DFT results

r2SCAN gives Bi₂CdHg (P2₁2₁2₁, no. 19) a formation energy of 0.05 eV per atom.
r2SCAN predicts that In₂N₄SnZn (P4̄2m, no. 111) has a volume of 14.5 Å³ per atom.
r2SCAN gives Cr₂Se₆V₃ (R3, no. 146) a density of 5.78 g/cm³, an energy above competing phases of 9 meV/atom and a cohesive energy of 4.25 eV/atom.
r²SCAN+rVV10 gives β-AgBiSe₂ a magnetic moment of 0.00 μB per atom.